First-principles data

At the HSE06-D3(BJ)//r2SCAN+rVV10 level, the reaction O-H* + Hf(NMe2)4 → O-Hf(NMe2)3* + HNMe2 (Hf(NMe2)4 = tetrakis(dimethylamido)hafnium) at a full inhibitor layer of (diethylamino)trimethylsilane (bound by SiMe3(NEt2) + H* → SiC3H9* + C4H11N; 2.5 per nm²), less one molecule per cell, on amorphous HfO$_{2}$ with 6.7 OH per 100 Å² of surface (1.19 nm² of surface per supercell) (remark: not checked against measurements; one patch of a glass that a learned potential made) shows an energy of the adsorbed products relative to the separated reactants of -1.59 eV.
At the HSE06//r2SCAN+rVV10 level, the reaction OH(surface) + HCl(g) → Cl(surface) + H2O(g) on hydroxylated anatase TiO$_{2}$ (001) slab, 4.7 terminal OH per nm², 3.1 OH per nm² replaced by Cl (periodic surface cell, 1.28 nm² in area) (remark: not checked against measurements) shows a mean differential reaction energy over the range from zero to this coverage of 0.01 eV and an average ΔE of reaction over the coverage range from 1.6 per nm² to the present coverage of 0.06 eV.
According to HSE06, an O vacancy with added N near the interface of amorphous SiO2 on amorphous InGaZnO4 (model 2) (5.7 Å into the amorphous SiO2 from interface 1) (remark: one site in one model; this method missed its lab check) has an isotropic N-14 hyperfine coupling constant of the atom with the largest spin density, charge state +1 of 29.4 MHz.
According to ωB97M-V/C-PCM//B3LYP-D4, the aqueous cleavage of the Si-H bond of Si(OSiH3)(SiH3)2-H (a cluster model of silicon's native oxide) by HF (3 further explicit waters, etchant at 1 mol/L, associative path) (remark: this method missed its lab check) has a Gibbs energy change ΔG for forming the prereaction complex from the separated reactants at 25 °C of 35.8 kJ mol⁻¹, a free energy of TS1 with respect to the isolated reactants at 25 °C (Si–F formation with 2 H transfers) of 62.4 kJ mol⁻¹, a G(adduct intermediate) − G(separated reactants) at 25 °C of 55.8 kJ mol⁻¹, a relative Gibbs energy of TS2 (Si-H cleavage and H transfer, 25 °C, separated reactants = 0) of 81.7 kJ mol⁻¹ and a ΔG(separated reactants → product complex) at 25 °C of -58.5 kJ mol⁻¹.
At the r2SCAN ΔSCF level, the O$_\text{i}$-Si$_\text{Al}$ complex in alpha-aluminium oxide (charge -1, atom: Si with 6 O at 1.70 to 2.00 Å, part of the defect) (remark: such values missed their lab check; the frozen core may make Si's shifts 10 to 20% too large) shows a Si 2p XPS chemical shift vs. Si on the Al site (q = +1) of -0.91 eV, a Si 2p BE shift due to initial-state effects, relative to the Si-on-Al defect at q = +1 of -0.94 eV and a Si 2p XPS shift due to final-state effects (referenced to silicon substituting for aluminum in the +1 charge state) of 0.03 eV.
At the PBE0-D3(BJ)//ωB97X-D3(BJ) level, the gas-phase dissociative ionization e⁻ + LaCl3(OMe2) → LaCl3 + Me2O⁺ + 2 e⁻ (remark: not checked against measurements) shows a minimum energy thermochemically required for the reaction at 0 K of 10.74 eV.
According to r2SCAN+rVV10, a C atom (bonded to O and 2 C) of intact adsorbed acetone on Ru(0001), with a quarter layer of O in hcp hollows (2×2) (coverage 0.99 per nm²) has an interatomic distance between bonded C and O atoms of 1.23 angstrom, a d_C-C of 1.49 angstrom and a height above the topmost non-hydrogen atom of the adsorbate-free surface of 2.0 angstrom.
At the LAK level, interstitial nitrogen in an m-ZrO$_{2}$(010) stack contacted on both sides by TiN(001) electrodes, with an O excess of 5.5 nm⁻² (N = 9.2×10¹³ cm⁻², 0.7 Å from the electrode's outermost plane at interface 1) (remark: one site in one model; includes a wider rearrangement of the stack; not checked against measurements) shows an E$_{f}$ at the electrode's E$_{F}$ (N$_{2}$ molecule reference) of 1.41 eV.
At the r2SCAN+rVV10 level, an m-ZrO$_{2}$ ($\bar{1}$01) slab in vacuum (P21/c, 8 cation layers) (NH groups replacing surface oxygen one for one, 3 per 35 Å² on each face) (remark: not checked against measurements; sensitive to the arrangement of H; the k-mesh can miss a band edge) shows an energy from the valence band maximum to the vacuum level (average of both surfaces) of 4.83 eV, an E$_{ea}$ averaged over the two sides of 1.16 eV and a theoretical band gap E$_{g}$ (counting any surface states) of 3.68 eV.
At the ωB97M-V//r2SCAN+rVV10 level, the reaction Al* + F* + Hacac(g) → Al(acac)* + HF(g) at a top Al atom (originally bonded to 3 N and 3 F) on AlN(0001), with three F for every four top Al atoms (periodic surface cell, 1.33 nm² in area) (remark: not checked against measurements; the polar slab has an unscreened field) shows a ligand uptake energy (negative = exothermic) of -2.20 eV.
At the r2SCAN+rVV10//rev-vdW-DF2 level, Mo((CH3)3CN)2(C2H4)Cl adsorbed on Mo(110) (remark: the same calculation in rev-vdW-DF2 missed its lab check; some starts fell apart, so it may be short-lived) shows a formation energy (reference states: Mo(s), CH$_{4}$(g), NH$_{3}$(g), HCl(g), H$_{2}$(g)) of 3.10 eV.
According to HSE06 (partly with r2SCAN force constants) + T-matrix and Boltzmann transport, Cr on Ge's site in diamond-cubic Ge in Fd-3m (charge -1, 3 unpaired electrons, no free-carrier scattering, 1e20 defects/cm³) (remark: the same calculation in r2SCAN missed its lab check on dopants that give free carriers; leaves out scattering by the defect's spin or reorientation; from a small supercell, whose images affect the defect strongly) has a mean defect-induced phonon scattering rate at 0.5 THz of 7.0 ns⁻¹, a mean defect-induced phonon scattering rate at 1 THz of 190 ns⁻¹, a mean defect-induced phonon scattering rate at 1.5 THz of 40 ns⁻¹, a mean defect-induced phonon scattering rate at 2 THz of 100 ns⁻¹, a mean defect-induced phonon scattering rate at 3 THz of 73 ns⁻¹ and a mean defect-induced phonon scattering rate at 4 THz of 17 ns⁻¹.
At the r2SCAN+rVV10 level, a C atom (in CO; bonded to O, and to Co of the surface) of reacted W(CO)6 (split into C5O5W (on Co) and CO (on Co)) on bare Co(0001) slab (adsorbed at an areal density of 1.19/nm²) (remark: other products may be lower) shows an interatomic distance between bonded C and O atoms of 1.15 angstrom, a C–Co(surf) bond length of 1.74 angstrom and a height above the topmost non-hydrogen atom of the adsorbate-free surface of 1.9 angstrom.
At the r2SCAN+rVV10//rev-vdW-DF2 level, an adlayer of atomic Mo on Mo/N-terminated β-Mo2N(001) (slab area 1.08 × 10⁻¹⁴ cm² per cell) (remark: not checked against measurements) shows an average formation energy per adsorbate at a coverage of 0.9 nm⁻², relative to bulk Mo of 2.27 eV.
At the ωB97M-V//ωB97X-D3(BJ) level, gaseous SiHI2 (name: diiodosilyl radical) shows a cation energy change on optimisation from the neutral molecule's geometry of -0.88 eV and a change in anion energy upon geometry optimization from the neutral structure of -0.90 eV.
At the HSE06 on r2SCAN geometries level, a Ga atom (bonded to 5 O; 2.94 Å from the defect) at interstitial H (charge +1; as a hydroxyl; nearest metals In at 2.5 Å, Zn at 2.6 Å, Zn at 2.8 Å, Ga at 2.9 Å and Zn at 3.2 Å) in amorphous InGaZnO$_{4}$ with a low mass density of 5.53 g cm⁻³ (remark: such values missed their lab check; a learned potential made the glass) shows a ⁷¹Ga quadrupolar coupling constant C_Q of -18.3 MHz.
At the HISS level, a threefold-coordinated As with a dangling bond, bonded to one As, one Ga and one In, near the interface of Al$_{2}$O$_{3}$ on the As-terminated In$_{0.5}$Ga$_{0.5}$As(001) surface (bottom As-terminated (001) In$_{0.5}$Ga$_{0.5}$As/Al$_{2}$O$_{3}$ interface #2, site 1.3 Å into In$_{0.5}$Ga$_{0.5}$As) (remark: one site in one model; one charge is only metastable; the same calculation in HSE06 failed its lab check on Si and SiC) shows a defect transition level (0/-1) above E$_{V}$ of In$_{0.5}$Ga$_{0.5}$As of -0.04 eV.
At the r2SCAN level, an O atom (bonded to 2 Ga and 1 Zn; 2.58 Å from the defect) at an O vacancy (charge 0; the missing O was bonded to 2 Ga and 1 Zn; nearest metals Ga at 1.5 Å, Ga at 1.8 Å, Zn at 2.7 Å, Ga at 3.4 Å and Zn at 3.5 Å) in amorphous In-Ga-Zn oxide (In:Ga:Zn = 1:3:2) (remark: not checked against measurements; a learned potential made the glass; with the core hole its sign may differ) shows an initial-state contribution to the O 1s binding energy shift from the average over O atoms in the defect-free film of 0.16 eV and an initial-state O 1s core-level shift (CLS) from the same atom's binding energy in the pristine structure of 0.14 eV.
According to ωB97M(2)//PBE0-D3(BJ), the gas-phase reaction ReO3Me + H2O → ReO3(OH) + CH4 (remark: not checked against measurements; the barrier from the reactants' complex may be much higher) has a H$_{TS}$ − ΣH(separated reactants) at 298 K, one step of 145.8 kJ mol⁻¹.
At the optB88-vdW//rev-vdW-DF2 level, an adlayer of atomic N on N-terminated ε-TaN(10-11) (slab area 1.12 × 10⁻¹⁴ cm² per cell) (remark: not checked against measurements; the surface itself rearranges; lies above a mixture of thinner and denser layers in rev-vdW-DF2) shows an E$_{f}$ per adsorbate at 8.0 nm⁻² (average, referenced to N$_{2}$(g)) of -0.24 eV and an E$_{f}$ per adsorbate at 8.9 nm⁻² (average, referenced to N$_{2}$(g)) of -0.12 eV.
At the scalar-relativistic CCSD(T) level, the Kr–Os pair (neutral atoms, isolated) (b = 0 trajectory on the lowest electronic state found, as a function of relative translational energy) (remark: not checked against measurements; lacks spin-orbit coupling, which matters here; less sure, as one determinant describes the pair poorly) shows a minimum interatomic separation R$_{min}$ in a collision at 3 eV of 2.064 angstrom.
According to CCSD(T)//ωB97X-D3(BJ), gaseous SnH(OMe) (name: hydrido(methoxo)tin) (remark: not checked against measurements) has a vertical ionisation energy (VIE) of 9.10 eV, an AIE of 8.65 eV, a vertical electron affinity of 0.72 eV, an electron affinity (adiabatic) of 0.90 eV and an anion vertical electron detachment energy (VEDE) of 1.01 eV.
At the rev-vdW-DF2 level, the reaction SiHN(CH3)2* → SiN(CH3)2* + H* on Si-terminated IrSi(011) (axes b < a < c) (remark: this method missed its lab check; the saddle has no imaginary mode on a rigid slab) shows an energy barrier for the surface reaction from the adsorbed initial state of 1.03 eV.
According to r2SCAN on r2SCAN+rVV10 geometries, a surface Ti atom (bonded to 5 N, and to S of the adsorbate; 0.1 Å below the adsorbate-free surface's top heavy atom) beside intact adsorbed HexSH on clean (100)-oriented TiN surface (adsorbed at an areal density of 0.86/nm²) has a net Bader charge of the titanium atom in the ground state of 1.82 e and a Ti Bader charge (core-hole state, incl. hole charge) of 1.44 e.
At the scalar-relativistic r2SCAN level, the Ne–Sc pair (neutral atoms, isolated) (lowest state identified, negative values mean the scandium end is negative) shows a permanent dipole moment (PDM) at R = 0.9 Å of -0.21 D, a permanent dipole moment (PDM) at R = 1 Å of -1.00 D, a permanent dipole moment (PDM) at R = 1.1 Å of -1.40 D, a permanent dipole moment (PDM) at R = 1.2 Å of -1.53 D, a permanent dipole moment (PDM) at R = 1.3 Å of -1.57 D and a permanent dipole moment (PDM) at R = 1.4 Å of -1.63 D.
At the RPBE//rev-vdW-DF2 level, the reaction Ni(Me-amd)2(g) + 2 SiH4(g) → NiSi2(s) + 2 CH3NC(CH3)NCH2(g) + 5 H2(g) (Me-amd: N,N'-dimethylacetamidinate) (remark: this method missed its lab check, putting depositions too far uphill) shows a reaction energy without zero-point or thermal corrections of 0.52 eV, a reaction free energy at 200 °C with each gas at 1 bar of -2.24 eV, a reaction free energy at 300 °C with each gas at 1 bar of -2.72 eV and a reaction free energy at 400 °C with each gas at 1 bar of -3.21 eV.
At the binary-encounter-Bethe (BEB) theory on Hartree-Fock orbitals with an ωB97M-V threshold level, gaseous SnMe3(SiMe3) (name: trimethyl(trimethylsilyl)tin) (remark: not checked against measurements) shows a peak electron-impact total ionization cross section (TICS) of 25.1 Å² and an electron impact energy at maximum σ$_{ion}$ of 68 eV.
According to rev-vdW-DF2, an adlayer of CO on Al/Co-terminated CoAl(110) (0.91 nm² cell) (remark: at best metastable in rev-vdW-DF2; a forced packing, past saturation) has an eΦ at an adsorbate coverage of 15.4 per nm² of 5.72 eV and a mean Bader charge per adsorbate at 15.4 per nm² of -0.34 e.
According to r2SCAN + dilute-defect thermodynamics with r2SCAN vibrations, Ti$_\text{Al}$ in intermetallic Al$_{2}$Ti in Cmmm (Wyckoff multiplicity 4, site symmetry m2m, a < b) (remark: not checked against measurements; uses lower magnetic states in which it wasn't relaxed) has a log₁₀ of the thermal-equilibrium defect concentration per lattice site at 400 °C at exact stoichiometry of -10.6, a log10 c$_{eq}$ (per lattice site) at 400 °C, Al-rich by 0.2 at.% of -16.4 and a log10 c$_{eq}$ (per lattice site) at 400 °C, Ti-rich by 0.2 at.% of -4.8.
At the a collision-limit estimate on ωB97M-V//PBE0-D3(BJ) level, the gas-phase reaction Se(SiH3)Cl → SeCl + SiH3 (remark: not checked against measurements) shows an upper-limit estimate of log10(k$_{∞}$ / s⁻¹) at T = 200 °C of -15.2, an upper-limit estimate of log10(k$_{∞}$ / s⁻¹) at T = 300 °C of -9.6 and an upper-limit estimate of log10(k$_{∞}$ / s⁻¹) at T = 400 °C of -5.6.
According to DD-r2SCAN, interstitial C in 4H-SiC in P63mc (net spin 1 μB at charge -1 and 0 μB at charge -2) (remark: such values missed their lab check) has a relaxation energy in charge state -1, from the equilibrium geometry of charge state -2 of 0.49 eV, a S (q = -1, from the q = -2 geometry) of 8.4, an effective phonon energy at charge -1, -1/-2 configuration coordinate of 52 meV, a relaxation energy in charge state -2, from the equilibrium geometry of charge state -1 of 0.45 eV, a S (q = -2, from the q = -1 geometry) of 7.1 and an effective phonon energy at charge -2, -1/-2 configuration coordinate of 57 meV.
According to optB88-vdW//r2SCAN+rVV10, (dimethylamino)trimethylsilane adsorbed on NH$_{2}$-functionalized α-cristobalite SiO$_{2}$(101) (4.9 groups nm⁻²) (1.63 nm² of surface per supercell) (remark: not checked against measurements; the slab has a lower form; the surface is metastable, as it has a lower form) has a molecular E$_{ads}$, negative for exothermic adsorption of -0.82 eV.